Simulation summary

RPBE gives Ru at the Σ5 (001) twist GB in fcc Cu (one solute per 0.64 nm² of boundary area) (remark: only its sign in r2SCAN was checked against measurements) a Rice-Wang change in work of separation per solute atom, solute left in its as-cleaved position (negative if embrittling) of 0.73 eV.
RPBE + dilute-defect thermodynamics predicts that CaSi [Cmcm] (0.2 at% Ca above stoichiometry) (remark: the same calculation in r2SCAN missed its lab check on diffusion in compounds) has an effective activation energy for diffusion via Ca vacancies along the b axis at 300 °C (formation + migration) of 3.62 eV.
r2SCAN+rVV10//rev-vdW-DF2 predicts that the reaction Ti(NH3)F* → Ti(NH3)* + F* on N/Ti-terminated TiN(100) (remark: this method puts whole depositions too far uphill) has an energy change of the surface reaction, each species adsorbed on its own of 1.22 eV.
DD-PBE0 on HSE06 geometries gives an oxygen monovacancy paired with an aluminum dopant on a hafnium site in baddeleyite-type HfO$_{2}$ (charge +2, spin 1/2, on the O site with 3 Hf at a mean 2.08 Å, about C1 symmetry, nucleus: Hf with 7 O at 2.03 to 2.26 Å, 4.32 Å from the atom with the most spin) a net unpaired spin inside the atomic Voronoi polyhedron of 0.003 electrons.
HISS gives extra O atom at an interstitial site near the amorphous Al$_{2}$O$_{3}$/amorphous InGaZn$_{4}$O$_{7}$ interface (7.0 Å into the amorphous InGaZn4O7 from interface 2, bonded to 1 In + 3 Zn at charge +2, bonded to 1 Ga + 2 In + 1 Zn at charge -2, Fermi level at the VBM of amorphous InGaZn4O7, against O2 molecules) (remark: one site in one model; the defect moves or rebonds away from this site; not checked against measurements) a ΔE$_{f}$, charge state +2 of -1.88 eV, a ΔE$_{f}$, charge state +1 of -0.63 eV, a ΔE$_{f}$, charge state 0 of 0.72 eV and a ΔE$_{f}$, charge state -1 of 3.13 eV.
PBEsol ΔSCF on r2SCAN+rVV10 geometries predicts that a surface O atom (bonded to Ga, and to C of the adsorbate; 0.4 Å above the adsorbate-free surface's top heavy atom) beside intact adsorbed CoCp(CO)2 on bare amorphous InGaZnO$_{4}$ substrate (coverage 0.86 × 10¹⁴ cm⁻²) (remark: its lab check passed, but had no case like this; one small patch, and a learned potential made the glass; a bond of the surface opens) has an O 1s core-level binding energy (CLBE, from the surface's pre-adsorption vacuum level, aligned to one measured peak) of 537.44 eV and an O 1s CLS relative to the substrate component of 1.36 eV.
ωB97M-V//r2SCAN+rVV10 gives NO adsorbed on Si(100)-(2×1), with one OH and one H on each dimer, and every OH on the same side of the row (coverage 0.85 per nm², reacted: its N on 2 Si, its O on 1 Si, inserted into a surface bond, and in the surface 2 Si-Si bonds opened) (remark: not checked against measurements; other products may be lower) a reactive adsorption energy from the gas (negative if exothermic) of -1.69 eV.
ωB97M-V/SMD//B3LYP-D4 predicts that the aqueous cleavage of the Si-O bond of Si(OH)2-O in the ring Si(OH)2O(Si(OH)2O) (a cluster model of strained SiO2) by HF with H3O⁺ (with 3 extra water molecules treated explicitly, 1 mol L⁻¹ preassembled etchant, via an associative pathway) (remark: this method missed its lab check) has a Gibbs free energy barrier at 25 °C (largest rise from the reactants or any preceding minimum) of 30.5 kJ/mol and a log10 of the Eyring rate constant per bond (s⁻¹) at 25 °C and 1 M preassociated etchant of 7.5.
spin-polarized r2SCAN+rVV10 on geometries relaxed without spin predicts that a shorted capacitor of wurtzite AlN (0001) between Co-ended CoSi2(001) electrodes (8 cation planes thick, fluorite-type CoSi2 strained to fit the film, abrupt single-domain model) (remark: the same calculation in r2SCAN+rVV10 missed its lab check; an electrode reconstructed; includes any change in the interface's bonding) has an n-type SBH difference between polarization states (away from minus toward the electrode) of 1.41 eV.
r2SCAN gives an O atom (bonded to 3 In and 1 Ga; 2.97 Å from the defect) at an O vacancy holding one H (charge +1; as H on metal; the missing O was bonded to 2 In and 2 Ga; nearest metals In at 2.0 Å, Ga at 2.3 Å, In at 2.3 Å, Ga at 2.4 Å and In at 2.9 Å) in amorphous In-Ga-Zn-O (In:Ga:Zn = 3:2:1) (remark: not checked against measurements; a learned potential made the glass; without the cell's charged background, about 0.2 eV higher per unit of positive charge; with the core hole its sign may differ) an initial-state oxygen 1s core-electron binding energy minus its mean value in the film without defects of 0.15 eV and an initial-state O 1s core-level binding energy shift relative to the same atom in the defect-free structure of -0.05 eV.
scalar-relativistic CCSD(T) gives an isolated system of one neutral oxygen atom and one neutral bismuth atom (vs. E$_{cm}$, classical scattering on the repulsive part of V(r), lowest state found) (remark: not checked against measurements) a σ$_{m}$ at 100 eV of 3.43 Å², a σ$_{m}$ at 300 eV of 2.07 Å² and a σ$_{m}$ at 1000 eV of 1.05 Å².
transition-state theory on PBEsol with r2SCAN+rVV10's prefactor predicts that a lone C ad-atom directly on GaN(10$\bar{1}$0), with no layer in between (remark: the same calculation in r2SCAN+rVV10 missed its lab check on barriers; the adatom is metastable, as it's lower once it enters or rearranges the surface) has a site-to-site jump frequency per path along the second-easiest direction at 25 °C of 6.1e-33 s⁻¹, a site-to-site jump frequency per path along the second-easiest direction at 100 °C of 6.6e-24 s⁻¹, a site-to-site jump frequency per path along the second-easiest direction at 250 °C of 1.4e-13 s⁻¹ and a site-to-site jump frequency per path along the second-easiest direction at 400 °C of 7.5e-08 s⁻¹.
LAK on r2SCAN geometries gives β-Ga$_{2}$O$_{3}$ (space group C2/m) doped with 6.3×10²⁰ cm⁻³ Ge substituting for 1.67% of the Ga (neutral impurity under periodic boundary conditions, site surrounded by 4 O, site-symmetry group m (C$_{s}$), cell held at the undoped r2SCAN lattice, without spin-orbit coupling) (remark: not checked against measurements; another form is close in energy, and other methods may prefer it) a rigid-band E$_{F}$ − E$_{CBM}$ of the pure host at equal electron concentration of 0.820 eV and a rigid-band density of states at the Fermi level of the undoped host at the same electron concentration of 1.4e+21 per eV per cm³.
r2SCAN+rVV10 predicts that 5-atom W nucleus on an Al(111) substrate (most favorable lying-down configuration) has a shortest W-W bond length in the cluster of 2.32 Å, a d$_{min}$(Al_surf) of 2.58 Å, a μ$_{spin}$(cluster), Hirshfeld of 0.0 Bohr magnetons and a binding energy of the cluster to the surface, relative to the free cluster in the same frozen geometry (positive if bound) of 14.28 eV.
PBE0-D3(BJ)//ωB97X-D3(BJ) predicts that the dissociation of TiH$_{2}$ into TiH and H in the gas phase (remark: not checked against measurements) has a bond dissociation energy at 0 K of 2.54 eV.
HSE06 (partly with r2SCAN force constants) + T-matrix gives a chromium dopant on a silicon site in 4H-SiC (polytype 4H, site Si(h), charge state 0, 2 unpaired e⁻) (remark: not checked against measurements; leaves out scattering by the defect's spin or reorientation; from a small supercell, whose images affect the defect strongly) a frequency of resonant phonon scattering of 6.6 THz.
HSE06 + transition-state theory with a kT/h prefactor predicts that V_O near the interface of orthorhombic Hf$_{0.5}$Zr$_{0.5}$O$_{2}$ with its (100) face on amorphous SiO$_{2}$ (0.3 Å into the orthorhombic Hf0.5Zr0.5O2 from interface 1, total charge +2, reaction: H in the O vacancy + H on a nearby anion → the vacancy + H2) (remark: one path at one site in one model; an end point may not be fully relaxed; more than one step, with one saddle converged; not checked against measurements) has a log10 k$_{f}$ (k$_{f}$ in s⁻¹, ZPE-corrected) at 125 °C of 10.2 and a log10 k$_{f}$ (k$_{f}$ in s⁻¹, ZPE-corrected) at 400 °C of 11.6.
HSE06 gives interstitial Ti in cubic BAs [F-43m] (remark: a lower state may be missing; a charge may not be stable; this method missed its lab check on levels) a ZPL energy for electron capture by the +2 charge state of 1.57 eV, a Franck-Condon shift d$_{FC}$ for capture of an electron by a center of charge +2 of 0.06 eV, a vertical emission energy for radiative electron capture by the +2 state of 1.51 eV and a PL FWHM (300 K, electron capture, initial charge +2) of 0.13 eV.
optB88-vdW//r2SCAN+rVV10 gives the reaction RuO4 → RuO4* (in which the surface's Si-N bond parts) at a full inhibitor layer of benzenethiol (bound by PhSH + NH2* → C6H5S* + NH3; 3.4 per nm²), less one molecule per cell, on amorphous Si$_{3}$N$_{4}$ film surface with NH$_{2}$ and NH site densities of 4.3 and 4.3 nm⁻², respectively (1.16 nm² supercell) (remark: not checked against measurements; its edge-sharing tetrahedra may be unusually reactive; one patch of a glass that a learned potential made; other bonds change too; the slab has a lower form) a ΔE$_{rxn}$ (separated reactants → adsorbed products) of 0.68 eV.
RPBE//r2SCAN+rVV10 gives the reaction Sr* + 2 F* + CH3OH(g) → Sr vacancy + SrF(OCH3)(g) + HF(g) at a top Sr atom (originally bonded to 7 F) on SrF2(111) (1.29 nm² cell) (remark: r2SCAN+rVV10 missed its lab check on which materials etch) a ΔE$_{rxn}$ per atom removed (overall reaction) of 5.78 eV.
HSE06 predicts that fluorite-type NbH2 [Fm-3m] (r2SCAN structure) has a ballistic-limit conductance per cross-sectional area, current crossing the (001) plane of 0.960 ×10¹⁵ S/m², a ballistic-limit conductance per cross-sectional area, current crossing the (110) plane of 0.923 ×10¹⁵ S/m² and a ballistic-limit conductance per cross-sectional area, current crossing the (111) plane of 0.913 ×10¹⁵ S/m².
DD-RSH-CAM gives lithium at an interstitial site in corundum-type Ga$_{2}$O$_{3}$ (remark: a lower state may be missing; this method missed its lab check) a highest stable charge state of 1 e and a lowest stable net charge of 0.00 e.
rev-vdW-DF2 gives the reaction 7 AlH3(N(CH3)3)(g) + TiI4(g) → Al3Ti(s) + 4 AlH2I(g) + 7 N(CH3)3(g) + 13/2 H2(g) (remark: this method missed its lab check, putting depositions too far uphill) an electronic reaction energy ΔE$_{r}$ of 2.79 eV, a reaction free energy at 200 °C with each gas at 1 bar of -3.76 eV, a reaction free energy at 300 °C with each gas at 1 bar of -4.99 eV and a reaction free energy at 400 °C with each gas at 1 bar of -6.23 eV.
ωB97M-V without VV10//ωB97X-D3(BJ) gives gaseous InCl2(StBu) (name: (tert-butanethiolato)dichloroindium) (remark: not checked against measurements) an α$_{iso}$ (static, electronic) of 20.3 Å3.
PBEsol predicts that the band of the antisymmetric Si-H stretch of SiH3 bonded to O (one mode per cell) at the reacting site before the step O-H* + O-SiH3* → (O)2SiH2* + H2 (earlier: SiH3(NiPr2) binds at O-H and loses NiPr2 as HNiPr2) on amorphous SiO$_{2}$ with 4.1 OH/nm² (cell area 1.5 nm²) (remark: not checked against measurements; one small patch, and a learned potential made the glass) has an absolute IR intensity A per cell (E-field perpendicular to the surface) of 39 km/mol.
a collision-limit estimate on r2SCAN-D4//PBE0-D3(BJ) predicts that the gas-phase reaction Cu(NH2) → Cu + NH2 (remark: not checked against measurements) has an upper limit of log10 k∞ (k∞ in s⁻¹) at 200 °C of -12.7, an upper limit of log10 k∞ (k∞ in s⁻¹) at 300 °C of -7.8 and an upper limit of log10 k∞ (k∞ in s⁻¹) at 400 °C of -4.3.
optB88-vdW//rev-vdW-DF2 predicts that the reaction Al(Me-amd)(C2H5)2* → Al(Me-amd)(C2H5)* + C2H5* on Al-terminated θ-CuAl2(001) (Me-amd: N,N'-dimethylacetamidinate) (remark: the same calculation in rev-vdW-DF2 missed its lab check; the saddle has no imaginary mode on a rigid slab) has an energy barrier for the surface reaction from the adsorbed initial state of 0.61 eV and a transition-state energy referenced to the vapour-phase reactant of -1.34 eV.
PBE0-D3(BJ)/SMD//B3LYP-D4 predicts that aqueous Ge-Te scission with OH⁻ as the etching species (GeH$_{2}$(OH)-TeGeH$_{3}$ cluster for GeTe) (with 3 extra water molecules treated explicitly, 1 mol L⁻¹ etchant, direct pathway involving no adduct) (remark: this method missed its lab check; the change with temperature is unreliable) has a decadic logarithm of the Eyring–Polanyi rate per bond in s⁻¹ at 80 °C with etchant at 1 mol dm⁻³ of 4.1.
HSE06 predicts that a nickel dopant on a germanium site in alpha-GeSe [Pnma] (remark: this method missed its lab check on levels) has a ZPL energy for electron capture by the 0 charge state of 0.75 eV, a Franck-Condon shift d$_{FC}$ for capture of an electron by a center of charge 0 of 0.21 eV, an average phonon energy for electron capture in charge state 0 of 17 meV, a Huang–Rhys factor S (lower bound, electron capture, q = 0) of 12.4, a configuration-coordinate crossing-point barrier for electron capture by the 0 charge state of 0.33 eV and a vertical emission energy for radiative electron capture by the 0 state of 0.54 eV.
transition-state theory on ωB97M-V//PBE0-D3(BJ) predicts that the gas-phase reaction Sc(OtBu)3 + H2O → Sc(OH)(OtBu)2 + tBuOH (remark: not checked against measurements; the saddle lies below the separated products; the reactants first form a complex; the barrier from the reactants' complex may be much higher; at the collision or kT/h limit) has a log10 of the pseudo-first-order rate coefficient (s⁻¹) at 200 °C under 100 Pa of the co-reactant of 7.0.
r2SCAN+rVV10 on r2SCAN geometries gives an Sr atom dissolved interstitially in amorphous Al$_{2}$O$_{3}$ (q = +2, E$_{F}$ = E$_{g}$/2 above the VBM, average of the lowest-energy sites of all cells) (remark: not checked against measurements; a learned potential made the glass) a solution energy with bulk strontium as the reference state of -3.12 eV and an E$_{sol}$ vs. isolated Sr atom of -5.09 eV.
PBEsol on HSE06 geometries predicts that an oxygen dopant on a nitrogen site in zinc blende BN (charge 0, spin 1/2, about Td symmetry, nucleus: B with 4 N at 1.56 to 1.58 Å, 2.49 Å from the atom with the most spin, mean of 12 alike) (remark: this charge is never the stable one; may not be the lowest state of this charge; not fully relaxed; the cell is far too small for this state) has a ¹¹B isotropic HFCC of 0.39 MHz, an axial part b of the boron-11 hyperfine tensor (where A∥ = a + 2b) of 0.33 MHz, an e²qQ/h for ¹¹B of 0.27 MHz and a net unpaired spin inside the atomic Voronoi polyhedron of 0.007 electrons.